{"formula": "baddeleyite-type hafnium oxide", "case": "complex formed by the Li interstitial and Ca replacing Hf (Li_{i}–Ca_{Hf}), charge 0, spin 1/2, about C1 symmetry, nucleus: O with 2 Hf at 2.07 to 2.12 Å, 1 O at 2.29 Å and 1 Ca at 2.36 Å, with the most spin", "xc": "DD-PBE0 on HSE06 geometries", "remark": "this charge is never the stable one", "¹⁷O isotropic hyperfine coupling constant [MHz]": -58.2, "anisotropic ¹⁷O hyperfine coupling constant b (A∥ = a + 2b) [MHz]": -89.7, "¹⁷O quadrupole coupling constant [MHz]": -10.0, "local spin population from Voronoi analysis [electrons]": 0.572}
{"formula": "SiClCH3* → SiCH3* + Cl* on Si-terminated HfSi(210) (b < c < a)", "xc": "harmonic transition-state theory on RPBE//rev-vdW-DF2", "remark": "the saddle has no imaginary mode on a rigid slab", "log10(kf/s⁻¹) at 200 °C": 12.2, "log10(kf/s⁻¹) at 300 °C": 12.3, "log10(kf/s⁻¹) at 400 °C": 12.4, "log10 of the backward rate constant in site⁻¹ s⁻¹ at 300 °C and unit coverages": 12.0}
{"formula": "amorphous In-Zn-O with In:Zn = 5:1", "case": "O atom (bonded to 3 In and 1 Zn; 3.11 Å from the defect) at an O vacancy holding one H (charge +1; as H on metal; the missing O was bonded to 3 In; nearest metals In at 1.9 Å, In at 2.0 Å, In at 2.1 Å, Zn at 3.5 Å and In at 3.5 Å)", "xc": "HSE06 on r²SCAN geometries", "remark": "such values missed their lab check; a learned potential made the glass", "¹⁷O quadrupole coupling C_Q (eQV_zz/h) [MHz]": 1.09}
{"formula": "Mg4 cluster adsorbed on clean ZrN(100)", "case": "lowest-energy isomer identified, without surface reaction", "xc": "PBEsol", "remark": "the same calculation in r2SCAN+rVV10 missed its lab check", "energy released per atom when isolated adatoms aggregate into the cluster (positive if exothermic) [eV]": 0.47, "energy required to detach a single atom from the cluster onto the bare surface as an isolated adatom [eV]": 0.93, "formation energy per atom with respect to bulk metal [eV]": 0.18, "average energy per atom needed to remove all atoms of the cluster from the surface to vacuum as free atoms [eV]": 1.54, "splitting energy into 2-atom + 2-atom adsorbed clusters [eV]": 1.02}
{"formula": "platinum dialuminide (PtAl2)", "sg": "Fm-3m", "case": "Zr diffusion by exchange with a vacancy, at an Al lattice site with a paired Al vacancy, rich limits bounded by the pure elements or by spontaneously forming vacancies, no competing compounds included", "xc": "RPBE on r²SCAN geometries", "remark": "the same calculation in r2SCAN missed its lab check; diffusion in real samples may be far faster", "Ea for diffusion, equilibrium cv, Pt-rich [eV]": 1.55, "Ea for diffusion, equilibrium cv, Al-rich [eV]": 2.87}
{"formula": "film of HfO2 on SiO2-covered Si(001)", "case": "Si atom (bonded to 2 O at 1.63 to 1.64 Å and 2 Si at 2.37 to 2.44 Å; 4.6 Å from the defect's centre; 0.2 Å into the Si from the Si/SiO2 interface at the channel's upper face) at interstitial H (charge +1; 0.9 Å into the Si from the Si/SiO2 interface at the channel's upper face) in a stack", "xc": "PBEsol ΔSCF on HSE06 geometries", "remark": "atoms' shifts narrowly missed their lab check; one small model of the interface; the frozen core made Si's shifts 12% too large in test molecules", "Si 2p binding energy minus its mean over interior atoms of the silicon without the defect [eV]": 2.02, "initial-state term of the Si 2p XPS chemical shift, measured from the mean peak position within the Si layer of the defect-free model [eV]": 1.44, "Si 2p final-state shift, referenced to the mean peak position in the interior of the pristine Si [eV]": 0.58}
{"formula": "OH adsorbed on ethylbenzene-precovered Mo(321) (1.2 PhEt/nm²)", "case": "1.67 nm² cell, PhEt: ethylbenzene", "xc": "optB88-vdW//rev-vdW-DF2", "remark": "the same calculation in rev-vdW-DF2 missed its lab check on clean surfaces; the clean surface's cell may differ in width", "adsorption energy difference from the bare surface (positive if weaker) [eV]": 0.02}
{"formula": "amorphous In-Ga-Zn oxide (In:Ga:Zn = 5:1:6)", "case": "O atom (bonded to 3 In and 1 Zn; 2.50 Å from the defect) at an O vacancy with one H 2.0 Å away (charge -1; as H on metal; the missing O was bonded to 1 In, 1 Ga and 1 Zn; the metals nearest to the vacant site are Zn at 1.6 Å, Ga at 1.7 Å, In at 2.3 Å, Zn at 3.4 Å and In at 3.4 Å)", "xc": "LAK on r²SCAN geometries", "remark": "such values missed their lab check; a learned potential made the glass; it may ionize in a larger cell; metals trap two of the electrons, and in HSE06 such forms are almost never as stable as charge +1", "¹⁷O quadrupole coupling C_Q (eQV_zz/h) [MHz]": -1.47}
{"formula": "monoclinic gallium oxide", "case": "complex formed by a vacancy on the Ga sublattice and Hf replacing Ga (VGa–HfGa), charge 0, spin 1, on the Ga site with 4 O at a mean 1.84 Å and the Ga site with 4 O at a mean 1.84 Å, about C2h symmetry, nucleus: O with 4 Ga at 1.88 to 2.10 Å, 2.77 Å from the atom with the most spin, mean of 4 alike", "xc": "HSE06", "integrated p spin density inside the atomic PAW sphere [electrons]": 0.020}
{"formula": "O interstitial near the amorphous La2O3/amorphous SiO2 interface", "case": "2.7 Å deep in amorphous La2O3 measured from interface 1, 0 state with 2 La and 1 O neighbours, -2 state with 3 La and 1 Si neighbours", "xc": "HISS", "remark": "one site in one model; includes a wider rearrangement of the stack; the defect moves or rebonds away from this site; not converged with the cell's size; the same calculation in HSE06 missed its lab check", "Et − Ev (0/-2), a-La2O3 [eV]": 2.01}
{"formula": "(001) MgO/ZnO superlattice in the rock-salt structure", "case": "alternating 1 and 1 cation layers, zero stress, space group P4/mmm, pseudocubic axes with a ≤ b", "xc": "PBEsol", "remark": "the same calculation in r2SCAN+rVV10 missed its lab check", "frequency of the a-polarised soft phonon [1/cm]": 183, "soft TO mode frequency for E ∥ b [1/cm]": 183, "soft-mode frequency along the c axis [1/cm]": 247, "soft-mode dielectric strength normalised to the sum over all polar phonons (E ∥ a)": 0.21, "soft-mode fraction of the ionic dielectric tensor component ε_ion,bb": 0.21, "ratio of the soft-mode dielectric strength to the ionic permittivity along c": 0.55}
{"formula": "α-cristobalite SiO2(101) with 4.9 single silanols per nm²", "case": "band of the bend of OH bonded to Si (the 2nd highest in wavenumber of 3 such; one mode per cell) at the reacting site after the step O-H* + Si(nPr)(OMe)3 → O-Si(OMe)3* + C3H8, 1.6 nm² cell", "xc": "r²SCAN+rVV10", "remark": "the product may have lower forms", "assigned motion's contribution to the vibrational band [%]": 77}
{"formula": "Al0.25Ga0.75N coherently grown on (0001)-oriented GaN", "case": "Ga atom (bonded to 3 N at 1.94 Å; 2.0 Å from the defect's centre; 4.2 Å into the Al0.25Ga0.75N from the interface at the Ga face (0001) of GaN) at an N vacancy (charge +1; 3.5 Å into the Al0.25Ga0.75N from the interface at the Ga face (0001) of GaN) in a stack", "xc": "HSE06 ΔSCF", "remark": "atoms' shifts narrowly missed their lab check; one small model of the interface; the alloy is an ordered stand-in", "Ga 2p binding energy shift with respect to the same atom without the defect [eV]": 0.56}
{"formula": "substitutional Ga on the W site in amorphous W4N", "case": "site-averaged", "xc": "r²SCAN", "remark": "not checked against measurements; a learned potential made the glass", "E_sub with μ_Ga and μ_W set to the bulk elements [eV]": 0.03}
{"formula": "hydroxylated hexagonal La2O3(0001), with 10.0 OH per nm²", "case": "N atom (in C7H12HfNO; bonded to 2 C and Hf, and to La of the surface) of the adsorbed product of the step O-Hf(C5H5)(NMe2)2* + H2O → O-Hf(C5H5)(NMe2)(OH)* + HNMe2 (earlier: HfCp(NMe2)3 binds at O-H and loses NMe2 as HNMe2), coverage 0.83 per nm²", "xc": "PBEsol ΔSCF on r²SCAN+rVV10 geometries", "remark": "its lab check passed, but had no case like this; one of several forms of this termination; the surface is metastable, as it has a lower form; the product may have lower forms; a little less sure, as it converged slowly", "N 1s binding energy (referenced to the vacuum level of the adsorbate-free surface, calibrated to one measured line) [eV]": 401.41}
{"formula": "reaction Si2H6* → SiH3SiH2* + H* on Ru/Si-terminated CsCl-type RuSi(110) with 6.2 CO per nm² preadsorbed", "case": "slab area 0.97 × 10⁻¹⁴ cm² per cell", "xc": "RPBE//rev-vdW-DF2", "remark": "the saddle has no imaginary mode on a rigid slab; it binds differently on the clean surface; the top lies below the separated reactants or products", "difference in gas-referenced transition-state energy between the covered and clean surfaces (covered − clean) [eV]": 1.78}
{"formula": "wurtzite GaN", "sg": "P63mc", "case": "interstitial Rh, charge +1, spin 1, about C3v symmetry, nucleus: Ga with 4 N at 1.92 to 2.02 Å and 1 Rh at 2.60 Å, 2.6 Å from the atom with the most spin, mean of 3 alike", "xc": "r²SCAN on HSE06 geometries", "CQ(⁶⁹Ga) [MHz]": -17.8, "local spin population from Voronoi analysis [electrons]": -0.004}
{"formula": "HZO (HfZrO4)", "sg": "Pc", "case": "complex formed by the H interstitial and Al replacing Zr (H_{i}–Al_{Zr}), total magnetic moment 1 μB for q = -1 and 0 μB for q = -2, metastable configuration at q = -2", "xc": "r²SCAN", "remark": "one charge is never the lowest (negative U); one charge would lose its carrier to a band; such barriers missed their lab check, and real ones can be far lower", "classical activation energy for electron capture at charge -1, from the CC diagram [eV]": 0.28}
{"formula": "zirconium silicate (ZrSiO4)", "sg": "I41/amd", "case": "complex formed by P replacing Si and Al replacing Si (PSi–AlSi), charge +1, spin 1/2, about Cs symmetry, nucleus: Zr with 8 O at 2.12 to 2.34 Å, 2.34 Å from the atom with the most spin", "xc": "r²SCAN on HSE06 geometries", "remark": "the isotropic part lacks core polarization; in a test radical the isotropic part was over 25% off the all-electron value", "axial hyperfine parameter b of ⁹¹Zr (defined by A∥ = a + 2b) [MHz]": 0.44}
{"formula": "amorphous In-Zn-O with In:Zn = 1:2", "case": "O atom (neighbours Zn at 2.00 Å (which has 4 O), Zn at 2.01 Å (4 O), Zn at 2.06 Å (4 O), In at 2.06 Å (4 O); 2.26 Å from the defect) at an O vacancy (charge +2; the missing O was bonded to 2 In and 2 Zn; nearest metals Zn at 2.2 Å, In at 2.5 Å, In at 2.6 Å, Zn at 2.7 Å and Zn at 3.1 Å), broadened by 1 eV, energy scale aligned to the experimental peak of ZnO", "xc": "r²SCAN with a full core hole", "remark": "such values missed their lab check; a learned potential made the glass", "O K-edge onset energy (σ = 0.25 Mb) [eV]": 531.68, "O K-edge XAS centroid (528–548 eV) [eV]": 538.48, "E_peak (O K-edge XAS, peak 1 of 2) [eV]": 534.9, "O K-edge absorption peak energy (2nd of 2 peaks) [eV]": 542.6}
{"formula": "aluminum nitride (AlN)", "case": "complex formed by a vacancy on the Al sublattice and Y replacing Al (VAl–YAl), charge -2, spin 1/2, about Cs symmetry, nucleus: N with 4 Al at 1.88 to 1.91 Å, 2.88 Å from the atom with the most spin, mean of 2 alike", "xc": "PBEsol on HSE06 geometries", "¹⁴N Fermi contact hyperfine constant [MHz]": 2.84, "¹⁴N anisotropic hyperfine constant b (A∥ = a + 2b) [MHz]": 1.86, "quadrupolar coupling constant CQ for nitrogen-14 [MHz]": -0.08, "local spin population from Voronoi analysis [electrons]": 0.034}
{"formula": "the reaction Co(iPr-amd)2* + H* → Co(iPr-amd)* + HiPr-amd* on Si-terminated CoSi2(111)", "case": "HiPr-amd: N,N'-diisopropylacetamidine, iPr-amd: N,N'-diisopropylacetamidinate", "xc": "RPBE//rev-vdW-DF2", "remark": "the saddle is only one stage's, and another may be higher; DFT didn't follow the whole path", "Ea relative to separately adsorbed reactants [eV]": 1.70}
{"formula": "rhodium silicide (RhSi)", "sg": "Pnma", "case": "Pt diffusion by exchange with a vacancy, replacing silicon, paired with a silicon vacancy, b the shortest and c the longest axis", "xc": "r²SCAN", "Bader charge on Pt in the most stable configuration [e]": -0.67, "m_Pt, lowest-energy state [μB]": 0, "defect relaxation volume in the ground state [Å3]": 1.2, "minimum Pt-Si distance in the ground state [Å]": 2.41, "minimum Pt-Rh distance in the ground state [Å]": 2.53}
{"formula": "V_O + H near the Al2O3/Al0.25Ga0.75N(0001) interface", "case": "a-Al2O3/Al0.25Ga0.75N(0001) Ga-face, interface 1, 0.8 Å into the a-Al2O3", "xc": "HSE06", "remark": "one site in one model; shallow levels aren't counted; the passivant doesn't stay bonded at the defect; a nearby site is lower; a lower state of another sort isn't counted", "thermodynamically stable charge state for EF at the Al0.25Ga0.75N valence band maximum [e]": 3, "charge state with the lowest formation energy for EF at the CBM of Al0.25Ga0.75N [e]": 1}
{"formula": "the aqueous cleavage of the Ge-Si bond of Ge(SiH3)(OH)2-SiH3 (a cluster model of SiGe) by water", "case": "6 further explicit waters, in pure water, direct path with no adduct", "xc": "PBE0-D3(BJ)/SMD//B3LYP-D4", "remark": "this method missed its lab check; in ωB97M-V/SMD it lies below a neighboring minimum, so is no barrier from that side", "Gibbs free energy of TS2 (2 H transfers) relative to the separated reactants at 25 °C [kJ/mol]": 126.1}
{"formula": "interstitial O near the interface of amorphous HfO2 on amorphous Al2O3", "case": "4.4 Å into the amorphous HfO2 from interface 2, bonded to 1 Hf + 2 O at charge +2, bonded to 3 Hf at charge -2", "xc": "HSE06", "remark": "one site in one model", "net spin magnetic moment in charge state +1 [μB]": 1, "closest-neighbor bond length of the O atom, to another O, charge state +1 [Å]": 1.325, "IAO charge on the oxygen atom (q = +1) [e]": -0.13, "largest Hirshfeld atomic magnetic moment, on O, in charge state +1 [μB]": 0.52}
{"formula": "O-deficient site (V_O) with 2 H added, close to the a-HfO2/a-SiO2 interface", "case": "2.7 Å into the a-HfO2 from interface 1", "xc": "HISS", "remark": "one site in one model; the passivant doesn't stay bonded at the defect; the same calculation in HSE06 missed its lab check", "Et − Ev (+4/+2), a-HfO2 [eV]": 3.16}
{"formula": "substitutional Fe on an In site near the amorphous HfO2/amorphous In3GaZn2O8 interface", "case": "6-coordinated site (all O) in amorphous In3GaZn2O8, 0.7 Å away from interface 2", "xc": "TASK", "remark": "one site in one model; the glass itself may hold the carrier; includes a wider rearrangement of the stack", "Et − Ev (+1/0), a-In3GaZn2O8 [eV]": 0.61}
{"formula": "aqueous conversion of [Bi(C4H5O6)(H2O)7]²⁺ (square antiprismatic, singlet, ligand bound by 1 carboxyl O, protonated at alcohol O ×2 and carboxyl O) to [Bi(C4H5O6)(H2O)5]²⁺ (pentagonal bipyramidal, singlet, ligand bound by 1 alcohol OH and 1 carboxyl O, protonated at alcohol O, carboxyl O and coordinated alcohol O)", "case": "balanced by liquid water; ligand, in any protonation state: L-tartrate", "xc": "r²SCAN-D4/SMD//B3LYP-D4 with no outer waters", "remark": "not checked against measurements", "standard Gibbs energy difference (products − reactants) at 25 °C [kJ/mol]": 16.6}
{"formula": "α-Al2O3", "sg": "R-3c", "case": "Hf on Al's site next to N on O's site, charge +1, spin 1/2, about C1 symmetry", "xc": "HSE06", "combined contribution of all aluminum atoms to the net spin magnetisation [electrons]": 0.01, "combined contribution of all hafnium atoms to the net spin magnetisation [electrons]": 0.01, "combined contribution of all nitrogen atoms to the net spin magnetisation [electrons]": 0.82, "combined contribution of all oxygen atoms to the net spin magnetisation [electrons]": 0.16}
{"formula": "amorphous phase of In-Ga-Zn-O with 4:1:1 cation stoichiometry", "case": "O atom (bonded to 1 In and 3 Zn; 2.94 Å from the defect) at an O vacancy (charge +2; the missing O was bonded to 2 In and 1 Zn; nearest metals In at 2.3 Å, Zn at 2.4 Å, In at 2.6 Å, Zn at 2.9 Å and In at 3.1 Å)", "xc": "r²SCAN", "remark": "such values missed their lab check; a learned potential made the glass", "¹⁷O quadrupole coupling C_Q (eQV_zz/h) [MHz]": -0.90, "EFG tensor asymmetry": 0.71}
{"formula": "P_Si in ScSi(010) (Sc-terminated, site depth 0.4 Å)", "case": "axes c < a < b", "xc": "RPBE on rescaled rev-vdW-DF2 geometries", "remark": "the same calculation in rev-vdW-DF2 missed its lab check on pure metals; reference state: run without spin, though it may be magnetic", "energy change on moving the impurity to this site from an equivalent site 5.4 Å below the surface [eV]": 0.08}